Formula	Symmetry	System	Functional	Remark	Result
interstitial Ni in amorphous Y2Si2O7	-	q = 0, mean over supercells	DFT-r2SCAN	a learned potential made the glass	q_Bader(Ni) at the migration saddle 0.18 e; total spin moment at the transition state (TS) of the hop 0.0 Bohr magnetons; nearest-neighbor distance of Ni at the transition state of migration 1.89 Å; transition-state strain energy of the glass matrix for migration 0.55 eV
4H-SiC(0001) surface with each topmost Si atom terminated by one OH group	-	those unreacted O-H bonds that were held in place (3 per cell) around the step O-H* + MoO2Cl2 → O-MoO2Cl* + HCl, cell area 1.0 nm²	finite-field PBEsol	not checked against measurements; an idealized termination; the product may have lower forms; each bond is taken as a local mode	total infrared stretching intensity after the reaction step, polarised perpendicular to the surface 17 km/mol
extra Ir atom in low-density amorphous SiO2	-	q = 0, mean over supercells	DFT-r2SCAN	the glass is a bond-switching model	q_Bader(Ir) at the migration saddle -0.07 e; total spin moment at the transition state (TS) of the hop 1 Bohr magnetons; nearest-neighbor distance of Ir at the transition state of migration 2.12 Å; transition-state strain energy of the glass matrix for migration 2.12 eV
amorphous Si:H at 10 at.% H concentration (cell composition H12Si108)	-	reaction Si-Si + HCl → Si-Cl + H-Si of one molecule with one Si-Si bond, at one 2.41 Å bond picked as typical, with the attacked Si bonded to 4 Si, and the leaving Si to 4 Si at angles of 90°, 107° and 118° to the bond, in the product	r2SCAN+rVV10	a learned potential made the glass	distance between the attacked and leaving Si atoms 3.52 Å; separation between the Si under attack and the incoming molecule's Cl 2.11 Å; internuclear distance r from the transferred H to the Cl of the attacking molecule 4.47 Å; interatomic distance between the departing Si and the migrating H 1.51 Å
surface reaction Si3H8* → SiH3SiH2SiH2* + H* on silicon-terminated tetragonal WSi2(112) precovered with 9.6 CO/nm²	-	surface cell area 1.24 nm²	harmonic transition-state theory on RPBE//rev-vdW-DF2	the surface itself rearranges; the layer rearranges into a lower form than its reference; the layer has a lower arrangement that the search missed; counts from the reactant's rearranged layer; the top may be too high, as its layer is in a higher form than the reactant's; the search may have missed a lower arrangement of the layer; may include a further rebuilding of the surface; the layer is metastable; only an estimate, as no saddle converged; the reactant is unbound in this method, so this means little	log10 k_f(200 °C) in s⁻¹ -6.1; log10 k_f(300 °C) in s⁻¹ -3.1; log10 k_f(400 °C) in s⁻¹ -1.0
wurtzite zinc oxide	-	Al–vacancy complex (AlZn–VZn), charge -1, C1 symmetry, local vibrational mode: the 6th highest of 7 found about its light atoms, in a phonon gap	DFT-r2SCAN	its lab check passed, but had no case like this; the defect has a further local mode, which wasn't calculated	harmonic vibrational frequency 316 cm-1
the reaction N2* → 2 N* on Mo(321) precovered with 12.6 NH per nm²	-	1.11 nm² cell	harmonic transition-state theory on rev-vdW-DF2	this method missed its lab check on clean surfaces' barriers; the barrier may be too high, as the path starts above the reactants' lowest state; the layer rearranges into a higher form than its reference, and a lower one may exist	log10 k_f(200 °C) in s⁻¹ 2.7; log10 k_f(300 °C) in s⁻¹ 4.3; log10 k_f(400 °C) in s⁻¹ 5.4; log10 of the reverse rate constant in s⁻¹ at 300 °C, per site at unit coverages -10.9
CH3CH(CH3)OH* → CH3CH(CH2)OH* + H* on EtCp-precovered Rh(111) (1.9 EtCp/nm²)	-	surface cell area 1.57 nm²	rev-vdW-DF2	-	C-H bond length in the transition state (breaking bond) 1.53 Å; rigid-slab imaginary frequency at the first-order saddle point, given as a positive number 959 cm-1; total net Bader charge of the adsorbed species in the TS geometry -0.09 e; zero-point energy contribution to the forward activation barrier -0.17 eV
β-silicon nitride	-	Si-site P (PSi), charge state -3, off-site P (interstitial–vacancy-like), free-carrier scattering neglected, defect concentration 1×10²⁰ cm⁻³, 300 K, RTA	r2SCAN + T-matrix and Boltzmann transport	this method missed its lab check on dopants that give free carriers; the defect's scattering is probably a little low; may not be converged in the phonon mesh; this method makes the pure crystal's conductivity far too high	frequency below which phonons contribute 50% of κ_L 2.7 THz; MFP below which phonons contribute 50% of the lattice thermal conductivity 510 nm
SiCl4(a) → SiCl3(a) + Cl(a) on Si-terminated Mo3Si(110) predosed to a coverage of 11.8 N atoms/nm²	-	surface cell area 1.35 nm²	harmonic transition-state theory on optB88-vdW//rev-vdW-DF2	the same calculation in rev-vdW-DF2 missed its lab check on clean surfaces' barriers; the layer has a lower arrangement that the search missed; the surface itself rearranges; counts from the reactant's rearranged layer; may include a further rebuilding of the surface	log10 of the reactive sticking coefficient at 300 °C, neglecting site blocking by the layer -2.2
gaseous Al(NEt2)	-	name: (diethylamido)aluminium	binary-encounter-Bethe (BEB) theory on G0W0 levels//ωB97X-D3(BJ)	not checked against measurements	total electron impact ionisation cross-section at 10 eV 0.970 Å²; total electron impact ionisation cross-section at 12 eV 1.94 Å²; total electron impact ionisation cross-section at 15 eV 3.99 Å²; total electron impact ionisation cross-section at 20 eV 8.02 Å²; total electron impact ionisation cross-section at 30 eV 13.5 Å²; total electron impact ionisation cross-section at 50 eV 17.5 Å²
amorphous In-Zn mixed oxide with a molar In-to-Zn ratio of 2:1	-	In atom (bonded to 5 O; 3.04 Å from the defect) at interstitial H (charge -1; as a hydroxyl; nearest metals Zn at 2.3 Å, Zn at 2.4 Å, Zn at 2.7 Å, In at 2.7 Å and In at 3.0 Å)	DFT-r2SCAN	such values missed their lab check, which had only other elements; a learned potential made the glass; it may ionize in a larger cell; metals trap two of the electrons, and in HSE06 such forms are almost never as stable as charge +1	C_Q(¹¹⁵In) -189 MHz; quadrupole asymmetry parameter η 0.46
the reactant complex of the gas-phase oxidative addition Ru(cod)(CO)2 + CH3CH2I → Ru(C2H5)(cod)I(CO)2	-	singlet; cod: 1,5-cyclooctadiene	PBE0-D3(BJ)//ωB97X-D3(BJ)	not checked against measurements	enthalpy change from the free reactants at 298 K -69.9 kJ mol⁻¹
first-formed intermediate of the etch step in which aqueous HF2⁻ breaks the Si-N linkage of the silicon nitride model compound Si(OH)3-NHSiH3	-	4 further explicit waters, etchant at 1 mol/L, associative path; at this point: adduct	B3LYP-D4/C-PCM	-	Si–N_LG distance (LG: leaving group) 1.758 Å; new-bond length d(Si–F) 1.763 Å; bond angle between the newly attached and departing groups 87 degrees
vacuum-separated ZrO2 (101) slab containing 5 cation planes and constructed from the non-centrosymmetric orthorhombic structure (space group Pca2_1)	-	polar along c, both faces bare	r2SCAN on r2SCAN+rVV10 geometries	not checked against measurements; includes the effect of the field from its faces' net charge; it may have no barrier to the lower form; only metastable	slab energy in excess of the bulk crystal divided by the total area of both surfaces 1.786 J/m2; ΔE vs. bulk monoclinic (P21/c) 876.7 meV per cation
hydroxylated rutile-SnO2(110) carrying 4.7 terminal OH nm⁻² and 4.7 bridging OH nm⁻²	-	reaction O-ZnCl* + H2O → O-Zn(OH)* + HCl (co-reactant's ligand exchange; following O-H* + ZnCl2 → O-ZnCl* + HCl; the grafted Zn is bonded to one O and one OH of the surface), 1.29 nm² surface cell	RPBE//r2SCAN+rVV10	not checked against measurements; other bonds change too; sensitive to the slab's thickness	ΔE_rxn from the separated reactants to the separated products 0.98 eV
OH-terminated α-cristobalite SiO2(101) with 4.9 single Si-OH groups per nm²	-	band of the Mo-O stretch of O bonded to Mo and Si (mixed with the Si-O stretch of O bonded to Mo and Si; one mode per cell) at the reacting site before the step O-MoCl4* + H2S → O-MoCl3(SH)* + HCl (earlier: MoCl5 binds at O-H and loses Cl as HCl), cell area 1.6 nm²	r2SCAN+rVV10	such values missed their lab check in r2SCAN+rVV10	harmonic frequency 956 cm-1; harmonic wavenumber ν̃ of the deuterated analogue (D instead of H) 956 cm-1
clean anatase TiO2(101)	-	reaction MeOH → OMe* + H* (dissociative adsorption), 1.16 nm² supercell	r2SCAN+rVV10	-	dipole change Δp along the outward normal, adsorbed products vs. surface before the step 0.30 e Å
bare Ti(0001) surface	-	ordered monolayer of the amine C12H27N (R-NH2 → RNH2*, R = dodecyl), 3.85 molecules/nm², 2 per cell	rev-vdW-DF2	not checked against measurements; r2SCAN+rVV10's magnetism here may be an artefact; without spin, though the layer may be magnetic	SAM formation energy per molecule vs the unfunctionalized surface and gas-phase precursor (negative if exothermic) -2.07 eV; SAM formation energy per area vs the unfunctionalized surface and gas-phase precursor (favorable when negative) -8.0 eV/nm²
tetragonal molybdenum disilicide (MoSi2)	I4/mmm	F_i migration, direction of highest diffusivity, in the (001) plane, exposed to F2 at 1 bar, treated as a dilute solid solution with no compound precipitation	r2SCAN + harmonic transition-state theory	not checked against measurements	log10 P (permeability in atoms/m/s, T = 100 °C) -21.4; log10 P (permeability in atoms/m/s, T = 400 °C) -3.7; log10 P (permeability in atoms/m/s, T = 800 °C) 4.5
wurtzite aluminum nitride	-	aluminum–nitrogen divacancy (VAl–VN), net magnetization 0 μB (q = +2), 1 μB (q = +1)	DFT-r2SCAN	the spin is unsure; may be a broken-symmetry spin state; this method missed its lab check	double donor level (2+/+) above E_v 0.67 eV; double donor level (2+/+) below E_c 4.24 eV
hexagonal gallium nitride	-	Be–Mn complex (BeGa–MnGa), charge +1, spin 1, about Cs symmetry, nucleus: N with 1 Mn at 1.83 Å and 3 Ga at 2.02 to 2.04 Å, 1.83 Å from the atom with the most spin, mean of 2 alike	DFT-HSE06	-	¹⁴N HFC principal value A_ii (lowest in magnitude) -0.20 MHz; nitrogen-14 hyperfine interaction tensor eigenvalue with the middle absolute value -1.68 MHz; ¹⁴N HFC tensor principal value of greatest magnitude -8.10 MHz; core spin-polarisation contribution to the ¹⁴N Fermi contact term 2.05 MHz
step ZrF4* + AlCl3* → AlCl3F* + ZrF3* on ZrAl3(110) (D0_23 structure, Al-terminated)	-	-	r2SCAN+rVV10//rev-vdW-DF2	the same calculation in rev-vdW-DF2 missed its lab check	reaction barrier referenced to the separately adsorbed reactants 1.26 eV
isolated slab with 6 metal-atom layers built from bulk P42/nmc Hf0.5Zr0.5O2 in the (101) orientation	-	Miller indices for a 3.6 × 3.6 × 5.2 Å cell, alternating Hf and Zr planes, unpassivated, 1 Ba_Hf + 1 V_O per 45 Å² cell, dopants in the surface cation layer	r2SCAN+rVV10	not checked against measurements; the doped film is only metastable	average ECN of Ba 6.7; average Ba bond length 2.620 Å; average Bader charge of Ba 1.59 e; distance from the O vacancy to the nearest Ba atom 4.13 Å; avg. bond-vector change (far from dopants) 0.02 Å
the reaction NiO(iPr-dad)* → Ni(iPr-dad)* + O* on Ni(111)	-	iPr-dad: 1,4-diisopropyl-1,4-diazabutadiene	harmonic transition-state theory on RPBE//rev-vdW-DF2	the saddle has no imaginary mode on a rigid slab	log10 k_f(200 °C) in s⁻¹ 9.8; log10 k_f(300 °C) in s⁻¹ 10.3; log10 k_f(400 °C) in s⁻¹ 10.7; log10 of the reverse rate constant in s⁻¹ at 300 °C, per site at unit coverages 11.3
O-vacancy defect near the interface between HfO2 and GaN(0001)	-	depth 1.9 Å in a-HfO2 from interface 2 with the N face (000-1) of GaN, site with 2 Hf neighbours	TASK	one site in one model; shallow levels aren't counted; a nearby site is lower; a lower state of another sort isn't counted; includes a wider rearrangement of the stack; a lower structure may be missing	sole stable charge state within the GaN band gap 2 e
monoclinic hafnium oxide	-	S–H complex (S_O–H_i), O site with Hf coordination number 3 and average bond distance 2.08 Å, supercell moment 1 μB for charge +2, 0 μB for charge +1	HISS	it has rearranged away from the named sites; one charge is never the lowest (negative U); such values missed their lab check	E_rel (q = +2, from the q = +1 geometry) 1.21 eV; Huang–Rhys factor for lattice relaxation after the charge-state change +1 → +2, evaluated in charge state +2 33; effective vibrational energy ħΩ of the charge +2 state along the +2/+1 configuration coordinate 32 meV; E_rel (q = +1, from the q = +2 geometry) 1.58 eV; Huang–Rhys factor for lattice relaxation after the charge-state change +2 → +1, evaluated in charge state +1 40; effective vibrational energy ħΩ of the charge +1 state along the +2/+1 configuration coordinate 35 meV
bare CoSi2(111), ending in a Si-Co-Si trilayer	-	ordered monolayer of the thiol C4H10S (R-SH → RS* + ½ H2, R = butyl), 5.47 molecules/nm², 2 per cell	rev-vdW-DF2	-	number of gauche dihedrals in the tail chains 0 per cell; ⟨N_bonds⟩ (molecule–surface) 2 per molecule; average adsorbate–substrate bond length d(S–Si) 2.23 Å; average adsorbate–substrate bond length d(S–Co) 2.32 Å
HfSiO4	I41/amd	vanadium (V, which isn't a vacancy) on Hf's site, charge -1, spin 1, about Cs symmetry, nucleus: O with 1 Si at 1.62 Å, 1 V at 2.10 Å and 1 Hf at 2.22 Å, 2.1 Å from the atom with the most spin, mean of 2 alike	DFT-HSE06	-	smallest-magnitude principal value of the ¹⁷O hyperfine tensor 1.50 MHz; intermediate-magnitude principal value of the ¹⁷O hyperfine tensor 3.63 MHz; oxygen-17 hyperfine interaction tensor eigenvalue farthest from zero 4.92 MHz; core spin-polarisation contribution to A_iso(¹⁷O) -0.06 MHz
Si(111), with one Cl on each top Si atom	-	O atom (in H2O, which has no bond to the surface; bonded to 2 H) of reacted H2O2 (split into H2O (with no bond to the surface) and O (on Si)), coverage 0.87 per nm²	PBEsol ΔSCF on r2SCAN+rVV10 geometries	not checked against measurements; other products may be lower	ΔE_B(O 1s) relative to gas-phase H2O2 (O bonded to H and O) -3.08 eV
tetragonal iridium oxide (IrO2)	P4_2/mnm	rutile-type structure, uniaxial tension along [110], other stresses relaxed	DFT-PBEsol	-	true tensile stress at 1% strain 4.51 GPa; true tensile stress at 2.5% strain 10.7 GPa; true tensile stress at 5% strain 19.5 GPa; true tensile stress at 7.5% strain 26.6 GPa; true tensile stress at 10% strain 32.1 GPa; true tensile stress at 12.5% strain 35.8 GPa
product complex of the gas-phase protolysis Pt(MeCp)(CH3)3 + CH3SH → Pt(CH3S)(CH3)3 + MeCpH	-	singlet; MeCpH: 1-methylcyclopentadiene	PBE0-D3(BJ)//ωB97X-D3(BJ)	not checked against measurements	enthalpy change from the free reactants at 298 K -3.7 kJ mol⁻¹